{"formula": "Cs2UI4Br2", "sg": "I4/mmm", "xc": "DFT (r2SCAN)", "mean atomic volume [Å3/atom]": 45.6}
{"formula": "NiCuTi₆", "sg": "P4/mmm", "xc": "DFT (r2SCAN)", "mean atomic volume [Å3/atom]": 15.4}
{"formula": "AlGa₄Ag₃Ca₂", "sg": "P4̄m2", "xc": "DFT (PBEsol)", "average DOS within approximately ±0.4 eV of the Fermi level [states/eV per atom]": 0.422}
{"formula": "InScYN₃", "sg": "P2/m", "case": "P_N center (next to 3 In, 1 Sc and 2 Y), site fraction 1/12", "xc": "DFT (r2SCAN)", "computed widest DOS gap near the Fermi level E_F [eV]": 1.411, "computed HOMO-LUMO energy gap ΔE_HL [eV]": 1.411}
{"formula": "Ti2FeCoSb2", "sg": "R3m", "case": "(11-20) surface, 4.1 Å film", "xc": "DFT (r2SCAN)", "remark": "doubtful", "valence band maximum below the vacuum level [eV]": 4.09}
{"formula": "GaBiSe₃", "sg": "P2₁/m", "case": "(010) surface, 3.9 Å thick film", "xc": "hybrid DFT (HSE06)", "valence band maximum below the vacuum level [eV]": 6.38}
{"formula": "Cd₂Zn₂Fr₄Sb₃As", "sg": "Imm2", "xc": "DFT (r2SCAN)", "bulk elastic modulus [GPa]": 24}
{"formula": "Au₂RhSr₈", "sg": "C2/m", "case": "(110) surface, 7.6 Å thick film", "xc": "DFT (PBEsol)", "work function [eV]": 2.65}